Calculated properties

crystal  symmetry  system  method  remark  result
In2GaAlAs3P  Cm  +2% biaxial strain parallel to (001), zero out-of-plane strain  rev-vdW-DF2  -  calculated minimum direct band gap 0.172 eV
BaHfP2O8  P-3m1  -1.5% equibiaxial strain in (0001)  HSE06  -  calculated minimum direct band gap 6.374 eV
Ga3AlAs2Sb2  P3m1  -  HSE06  -  calculated VBM–CBM gap 0.25 eV
Ca2Al2Se5  P-3m1  +0.5% equibiaxial strain in (0001)  HSE06+D3  -  lattice parameter along the a axis 4.026 Å; unit-cell parameter c 16.77 Å; ρ_calc 3.731 g/cm3; average distance from each atom to its closest neighbor 2.530 Å; shortest Ca–neighbor distance in the first coordination shell 2.852 Å; d_max from Ca to its first coordination shell 2.917 Å
SrZn2GaSi  I4mm  under uniaxial strain of +2.4% in the [100] direction  MACE-MPA-0 (machine-learned potential)  -  E(ε) − E(0) 2.980 meV per atom; tension-positive uniaxial stress 1.945 GPa
ZnIn2SnP4  I-42m  -  PBEsol  without LO-TO splitting  highest phonon wavenumber at q = 0 (without LO–TO splitting) 348 cm-1
ThSi2-type YSi2  I41/amd  -1.5% biaxial strain in the (110) plane  PBEsol  -  mean density of states in a window of roughly ±0.2 eV centred on EF 0.420 states/eV per atom; E(ε) − E(0) 5.074 meV per atom; half-trace of the in-plane stress tensor (compression negative) -2.975 GPa
WVGeSi3  Cm  -  PBEsol  without LO-TO splitting  highest phonon wavenumber at q = 0 (without LO–TO splitting) 408 cm-1
Sr6S5Te  C2/m  fixed Ba6S5Te cell  HSE06  -  average distance from each atom to its closest neighbor 3.147 Å; average Sr-site bond length (6 nearest neighbors) 3.262 Å
cubic BaOsO3  -  under 12 GPa  PBEsol  -  mean density of states in a window of roughly ±0.2 eV centred on EF 0.771 states/eV per atom
PdAuSn2  P-3m1  -  HSE12  doubtful  average band velocity magnitude at EF 12.79 10⁵ m/s
chalcopyrite AgInS2  I-42d  -4.5% equibiaxial strain in (001)  PET-OMat-S (machine-learned potential)  -  E(ε) − E(0) 14.63 meV per atom; half-trace of the in-plane stress tensor (compression negative) -2.103 GPa
Sr6SnSiNF  F-43m  -  r2SCAN0  -  mean atomic volume 27.3 Å^3/atom
ZnGeO3  Amm2  under uniaxial strain of +2% in the [010] direction  HSEsol  -  calculated minimum direct band gap 3.202 eV
NbRh  P21/m  -  PBEsol  -  mean density of states in a window of roughly ±0.2 eV centred on EF 0.809 states/eV per atom; average band velocity magnitude at EF 4.293 10⁵ m/s; orientationally averaged unscreened plasma frequency 5.692 eV; mean ρ0 × λ over crystal directions 8.415 10⁻¹⁶ Ω m²
Pt2Pd2Mg  Immm  -  PET-OMat-S (machine-learned potential)  -  bulk modulus B0 166 GPa